Calculations on a neutral Zr vacancy in Zr2AgZn6 (space group P6/mmm) (27-atom cell) with v2-sregTM yield an electronic density of states near the Fermi level (within about 0.4 eV) of 0.545 states/eV per atom.
Calculations on Ir3Rh3TiAl (space group Fmmm) with DFT (LDA) (remark: doubtful: it includes the strain energy of another functional's geometry) yield an excess enthalpy over a mechanical mixture of Pmmm Ir$_{3}$Rh$_{3}$Al$_{2}$ and Pmmm Ir$_{3}$Rh$_{3}$Ti$_{2}$ of -13.18 meV per atom.
Calculations on Co$_{6}$Hf$_{2}$B (space group Fm$\bar{3}$m, No. 225) with PET-OMat-S (machine-learned potential) (remark: without LO-TO splitting) yield a top zone-centre optical mode of 641 cm⁻¹.
With OFR2, we obtain for the (010) facet of Ni$_{2}$CoSe$_{4}$ (space group C2/m, No. 12) (film 9.0 angstroms in thickness) an electronic density of states near the Fermi level (within about 0.2 eV) of 0.556 states/eV per atom.
With DFT-HSE06, we obtain for PtTiO$_{4}$ (space group I4$_{1}$md, No. 109) a computed band gap E$_{g}$ of 2.3 eV.
Calculations on Cu$_{3}$AgCo (space group I4mm, No. 107) with DFT-r2SCAN yield a lattice parameter a of 2.611 angstrom and a c of 18.46 angstrom.
Calculations on a Pt substitutional on Ag (PtAg) (next to 12 Ag) in AlAg$_{2}$ (space group P4/nmm, No. 129) (1 in every 16 substituted) with DFT (LDA) (remark: doubtful: it includes the strain energy of another functional's geometry) yield a substitutional energy of -0.1 eV.
Calculations on Ni$_{3}$Pt$_{4}$Co$_{2}$ (space group C2/m, No. 12) with DFT-HSE06 (remark: doubtful: it includes the strain energy of another functional's geometry) yield a ΔH$_{f}$ of -0.3 eV atom⁻¹.
Calculations on a Zn substitutional on Cu (ZnCu) in CuLaCaSe$_{2}$Te (space group Cmcm, No. 63) (1 in every 6 substituted) with PET-OMAD-S (machine-learned potential) yield a substitutional energy of 0.1 eV.
Calculations on the (110) facet of ordered Hf$_{0.5}$Zr$_{0.5}$Si (space group P4/mmm, No. 123) (film 13.3 angstroms in thickness) with PET-OMAD-S (machine-learned potential) yield a surface energy per unit area of 1.2 J/m².
Calculations on an Au substitutional on Ni (AuNi) in Cu$_{2}$AgNi (space group P4/mmm, No. 123) (1 in every 8 substituted) with DFT-r2SCAN yield an electronic density of states near the Fermi level (within about 0.4 eV) of 0.582 states/eV per atom.
Calculations on Ni$_{13}$V$_{2}$ (space group P$\bar{1}$, No. 2) with DFT-PBEsol yield an atomic volume of 11 Å3/atom.
With DFT-HSE06, we obtain for Bi substituting for Sb (next to 4 Ga) in Ga5AlAs4Sb2 (space group P3m1) (1 in 8) a computed E$_{gap}$ (HOMO-LUMO) of 0.172 eV.
Calculations on S1 Se1 Te1 Zn3 (space group Imm2) with DFT-PBEsol yield an atomic volume of 23 Å3/atom.
With TASK, we obtain for a neutral missing Au atom (VAu) in AuSr$_{2}$Sb (space group Fm$\bar{3}$m, No. 225) (supercell size: 32 atoms) (remark: doubtful) a net magnetic moment of the simulation cell (spin only) of 1.002 μB.
Calculations on AuPtCa$_{2}$ (space group Fm$\bar{3}$m, No. 225) with HSE12s yield an electronic density of states near the Fermi level (within about 0.4 eV) of 0.386 states/eV per atom.
With DFT-PBEsol, we obtain for the (0001) facet of AgPt$_{8}$ (space group P$\bar{3}$1m, No. 162) (film 13.6 angstroms in thickness) a surface energy per unit area of 1.8 J/m².
With r2SCAN+rVV10, we obtain for Ga$_{8}$Pt$_{5}$NiSr$_{2}$ (space group I4/mmm, No. 139) (dopants close together) (remark: doubtful) an electronic density of states near the Fermi level (within about 0.4 eV) of 0.413 states/eV per atom.
With DFT-r2SCAN, we obtain for Bi$_{2}$Ni$_{2}$ZrMg (space group Fdd2, No. 43) a lattice parameter a of 8.793 angstrom, a length of lattice vector b of 8.795 angstrom and a c of 12.43 angstrom.
With DFT-HSE06, we obtain for the (10$\bar{1}$0) facet of Mo$_{6}$Nb (space group R$\bar{3}$, No. 148) (film 6.8 angstroms in thickness) (remark: doubtful: it includes the strain energy of another functional's geometry) a surface energy per unit area of 3.4 J/m².
Calculations on the (001) facet of InBa$_{4}$O (space group I4$_{1}$/a, No. 88) (film 9.0 angstroms in thickness) with vdW-DF yield a WF of 0.4 eV.
Calculations on Cd substituting for Zn (10-fold site) in ZrCu2Zn10 (space group P-1) (1 in 20) with DFT-r2SCAN yield a lattice parameter a of 5.040 angstrom, a length of lattice vector b of 6.581 angstrom, a c of 6.632 angstrom, a ⟨d$_{NN}$⟩ (dopant site, 10-fold coordination) of 2.670 angstrom and a per-atom volume change ΔV/V$_{0}$ of 2.399 %.
With DFT-PBEsol, we obtain for the (010) facet of ordered AlP$_{0.6}$As$_{0.4}$ (space group Cm, No. 8) (film 7.8 angstroms in thickness) an ionization potential of 5.6 eV.
With DFT-r2SCAN, we obtain for the (100) facet of ZnMg$_{2}$N$_{2}$ (space group I4/mmm, No. 139) (film 7.8 angstroms in thickness) a surface energy per unit area of 1.8 J/m².